Computed values

Task: estimate the PBEsol result for Fe₂Pt₃Co₃ [P4mm, tetragonal] (+1.6% (001) biaxial strain).
Answer: total magnetic moment per atom 1.46 μB/atom

Task: estimate the PET-MAD-S 1.6+D3(BJ) (machine-learned potential) result for AlGaAs2 [Pmn21].
Answer: energy relative to the Cm ordering -0.319 meV atom⁻¹

Q: What does HSE06 give for an isolated sheet of CdBr₂ (+1.5% in-plane biaxial strain)?
A: The VBM depth below vacuum is 8.13 eV.

Q: What does PET-OMat-S (machine-learned potential) give for CdZnSeTe [P3m1, trigonal] (-1.5% (101̄0) biaxial strain)?
A: The elastic strain energy is 3.136 meV atom⁻¹ and the average in-plane normal stress (+ tensile, − compressive) is -1.138 GPa.

Task: estimate the PBEsol result for BaSrPd₄P₄ [C2/m, monoclinic].
Answer: calculated electronic band gap 0.00 eV

Task: estimate the HSE06@PBE result for InGa₇N₈ [Cmm2, orthorhombic].
Answer: calculated electronic band gap 2.04 eV

Q: What does PET-OMat-S (machine-learned potential) give for Ti₂CoNiGe₂ [Pmn2₁, orthorhombic]?
A: The Voigt–Reuss–Hill shear modulus is 73.26 GPa, the Young's modulus (Voigt–Reuss–Hill average) is 189.9 GPa, the isotropic Poisson ratio (VRH) is 0.296, the longitudinal wave speed c_L in a polycrystal is 5.961 km/s, the S-wave velocity of the polycrystalline material is 3.207 km/s and the Debye temperature Θ_D from the average sound velocity is 443.0 K.

Task: estimate the r2SCAN result for TiTa [R3̄m, rhombohedral] (remark: doubtful: it includes the strain energy of another functional's geometry).
Answer: formation enthalpy 0.14 eV atom⁻¹

Q: What does LAK give for α-Ta?
A: The compression modulus is 192 GPa.
Experiment gives it a bulk modulus of 191 GPa (bcc).

Q: What does SevenNet-l3i5 (machine-learned potential) give for Mn₂FeCo [Pmmm, orthorhombic] (+0.5% (001) biaxial strain) (remark: doubtful: it relaxed to a cell whose proportions differ from the given one's by over 8%)?
A: The mean atomic volume is 10.7 Å³ per atom.

Task: estimate the r2SCAN result for Nb₃AlC₂ [P6₃/mmc, hexagonal] (+1% (0001) biaxial strain).
Answer: electronic DOS in a window of about ±0.4 eV centered on the Fermi energy 0.296 states/eV per atom, elastic strain energy 3.404 meV atom⁻¹ and average in-plane normal stress (+ tensile, − compressive) 4.061 GPa

Q: What does revPBE give for LuGaAl₂O₆ [R3, rhombohedral]?
A: The conduction-band effective mass is 0.35 m_0.

Q: What does PBEsol give for GaNbCGe [P3m1, trigonal]?
A: The mass density is 6.451 g/cc, the average distance from each atom to its closest neighbor is 2.156 Å, the cell length a is 3.184 Å, the c-axis lattice parameter is 14.49 Å and the avg. 1NN shell distance (Nb site) is 2.533 Å.

Q: What does optB86b-vdW give for WReTe₄ [P6̄m2, hexagonal] (P = 0.5 GPa)?
A: The total magnetic moment per atom is 0.08 μB/atom.

Task: estimate the PBEsol result for CuAu-I ordered InGaAs₂ [P4̄m2, tetragonal].
Answer: compression modulus 61 GPa

Task: estimate the PBE result for ZrVTa₂Ti₂C₆ [P3m1, trigonal] (-3% (0001) biaxial strain).
Answer: electronic DOS in a window of about ±0.4 eV centered on the Fermi energy 0.301 states/eV per atom

Q: What does rev-vdW-DF2 give for quartz (SiO₂) [P3₁21, trigonal] (+2% (0001) biaxial strain)?
A: The elastic strain energy is 3.123 meV atom⁻¹ and the average in-plane normal stress (+ tensile, − compressive) is 2.128 GPa.

Task: estimate the LDA result for an isolated sheet of CaCl₂ (uniaxially strained in-plane by +3%, normal to a shortest lattice vector) (remark: doubtful).
Answer: hole effective mass m_h* harmonically averaged over directions 3.082 m_0

Q: What does SevenNet-l3i5 (machine-learned potential) give for InP [R-3m]?
A: The C44 is 12.49 GPa.

Task: estimate the PBEsol result for GeSi₃O₈ [C2, monoclinic].
Answer: conduction-band effective mass 0.59 m_0

Q: What does r2SCAN give for Nb3CN2 [C2/m] (+1.2% uniaxial strain along [001])?
A: The calculated electronic band gap is 0.00 eV.

Q: What does PBEsol give for Ni4GeSi3 [P21/m]?
A: The mass density is 6.694 g/cc, the average distance from each atom to its closest neighbor is 2.280 Å, the cell length a is 7.600 Å, the b lattice parameter is 3.369 Å, the c-axis lattice parameter is 7.615 Å and the lattice parameter β (conventional cell) is 94.64 deg.

Q: What does AM05 give for Au [Fm-3m]?
A: The C44 is 37.10 GPa, the isotropic Poisson ratio (VRH) is 0.431, the longitudinal wave speed c_L in a polycrystal is 3.267 km/s, the S-wave velocity of the polycrystalline material is 1.137 km/s and the Debye temperature Θ_D from the average sound velocity is 149.9 K.
Experiment gives it a C44 of 42 GPa (cubic, single crystal, 296.5 K), a Poisson's ratio of 0.42 (fcc, as drawn), a longitudinal speed of sound of 3.24 km/s (approximate), a transverse speed of sound of 1190 m/s (fcc) and a Debye temperature of 164 K (calorimetric, from T-cubed law below 20 K).

Task: estimate the MACE-MPA-0 (machine-learned potential) result for MnNbO₄ [Cmmm, orthorhombic] (remark: not the ground state).
Answer: mean atomic volume 11.9 Å³ per atom

Q: What does GFN1-xTB (tight binding) give for Sn6Ge3Si [R3m] (-0.8% biaxial strain in the (0001) plane)?
A: The elastic strain energy is 0.906 meV atom⁻¹ and the average in-plane normal stress (+ tensile, − compressive) is -0.702 GPa.

Task: estimate the PBEsol result for RuCo2PtAl4 [Cmmm] (-1% biaxial strain in the (001) plane).
Answer: longest Ru–neighbour distance in the first coordination sphere 2.542 Å and perpendicular strain ε_⊥ along the (001) normal 1.077 %

Task: estimate the PET-OMat-S (machine-learned potential) result for SrAs₂O₆ [P3̄1m, trigonal] (P = 4 GPa) (remark: without LO-TO splitting).
Answer: maximum zone-center phonon frequency (no LO-TO splitting) 730 1/cm

Q: What does optB88-vdW give for CaSi₂ [Pnma, orthorhombic] (with the lattice vectors of BaSi₂)?
A: The calculated electronic band gap is 0.91 eV.
Experiment gives unstrained CaSi2 (Cc type, tetragonal) a band gap of 0 eV (a metal, no gap).

Q: What does PBE give for SiTeO₄ [Cmmm, orthorhombic] (P = 15 GPa)?
A: The mean atomic volume is 10.5 Å³ per atom.

Task: estimate the PBE result for SrBaHf2O6 [P4/mmm] (+1.6% biaxial strain in the (110) plane).
Answer: calculated minimum direct band gap 3.713 eV

Task: estimate the r2SCAN result for ScBiFe₂O₆ [R3, rhombohedral].
Answer: largest on-site spin moment 4.010 Bohr magnetons

Q: What does SevenNet-0 (machine-learned potential) give for CoAu2Cu [C2/m]?
A: The mean atomic volume is 15.2 Å³ per atom.